| formula | case | method | remark | result |
|---|---|---|---|---|
| F-terminated Si(100)-(2×1), one F per dimer atom | etch step (*Si)SiF3 + F(g) → *Si• + SiF4(g) (F• breaking the last Si-Si back bond; once the site has reacted with 2 F2; Ge in place of one of the site's Si neighbours), 1.18 nm^2 surface supercell | r2SCAN+rVV10 | this method missed its lab check on barriers; its electronic state is in doubt; no saddle was found; semilocal DFT tends to lower or remove radicals' barriers | maximum energy climb along the path through desorption, from any state to a later one 0.53 eV |
| clean monoclinic HfO2(001) surface | etch step *Hf + *OH + HF(g) → *Hf-F + H2O(g) (HF turning OH into H2O; once the site has reacted with 1 HF), 1.06 nm^2 surface supercell | r2SCAN+rVV10 | not checked against measurements; a better way to the gas may need less; a lower path may exist; the surface is metastable, as it has a lower form | maximum energy climb along the path through desorption, from any state to a later one 1.94 eV |
| H diffusion into the Pt(111) surface | 2.1 hydrogen atoms nm⁻², surface to subsurface (depth ≤ 2.15 Å), most stable site in each region | r2SCAN+rVV10 on rescaled rev-vdW-DF2 geometries | - | overall activation barrier Ea (not ZPE-corrected) 1.00 eV |
| N out-diffusion at the Mo(110) surface | adsorbate density 10.7 N nm⁻² (6/cell), subsurface-to-surface path of the weakest-bound atom between its lowest-energy sites, initial depth up to 2.15 Å, remaining adsorbates on the surface | BEEF-vdW on rescaled rev-vdW-DF2 geometries | not checked against measurements; the saddle leads to a state with another adatom moved | overall activation barrier Ea (not ZPE-corrected) 1.65 eV |
| outward diffusion of H at the Ru/Si-terminated CsCl-type RuSi(110) surface | 1.4 × 10¹⁴ H atoms/cm², migration from the most favorable site 2.15–4.3 Å deep to the most favorable one no deeper than 2.15 Å | rev-vdW-DF2 | not checked against measurements | overall activation barrier Ea (not ZPE-corrected) 0.18 eV; ZPE correction to the activation energy -0.06 eV; preexponential factor A at 300 °C 1e+13 s⁻¹ |
| H out-diffusion at the Rh(111) surface | absorbed H (up to 2.15 Å deep) to adsorbed, each in its lowest-energy site, 1.8 atoms/nm² | r2SCAN+rVV10 on rescaled rev-vdW-DF2 geometries | the slab may have a lower magnetic state | overall activation barrier Ea (not ZPE-corrected) 0.02 eV |
| O diffusion into the Ta(110) surface | 1.6 oxygen atoms nm⁻², surface to subsurface (depth ≤ 2.15 Å), most stable site in each region | r2SCAN+rVV10 on rescaled rev-vdW-DF2 geometries | - | overall activation barrier Ea (not ZPE-corrected) 2.03 eV |
| AlN(10-10), with one F on each top Al and one H on each top N | etch step *Al + *NH + HCl(g) + H2O(g) → *Al-Cl + *NH-H + H2O(g) (HCl splitting its H-Cl bond over Al and NH, with H2O as the proton's relay), 0.93 nm² cell | RPBE//r2SCAN+rVV10 | not checked against measurements; a better way to the gas may need less | overall activation barrier including desorption (largest uphill energy difference from any state to a later one) 2.60 eV |
| (0001) surface of β-Si3N4 covered with NH2 (6.0 nm⁻²) and NH (6.0 nm⁻²) | reaction N-SiH2(NEt2)* + H → N-SiH(NEt2)* + H2 (hydrogen abstraction by a radical; following N-H* + SiH2(NEt2)2 → N-SiH2(NEt2)* + HNEt2; the grafted Si is bonded to one NH of the surface), slab area 1.50 nm² per cell | RPBE//r2SCAN+rVV10 | not checked against measurements; no saddle was found | largest energy rise from any state to any later state along the reaction coordinate, including product desorption 0.00 eV |
| outward diffusion of O at the Cu(110) surface | 1.8 O atoms/nm², from its most stable site 2.15 to 4.3 Å deep to that up to 2.15 Å deep | RPBE on rescaled rev-vdW-DF2 geometries | - | overall activation barrier Ea (not ZPE-corrected) 0.37 eV |
| O diffusion into the Pd(100) surface | 1.6 oxygen atoms nm⁻², surface to subsurface (depth ≤ 2.15 Å), most stable site in each region | rev-vdW-DF2 | - | overall activation barrier Ea (not ZPE-corrected) 1.35 eV; ZPE correction to the activation energy 0.01 eV; preexponential factor A at 300 °C 2.9e+12 s⁻¹ |
| inward diffusion of H at the Al-terminated γ-TiAl(110) surface | indices of the four-atom cell, 1.5 H atoms/nm², from its most stable site up to 2.15 Å deep to that 2.15 to 4.3 Å deep | RPBE on rescaled rev-vdW-DF2 geometries | not checked against measurements | overall activation barrier Ea (not ZPE-corrected) 0.43 eV |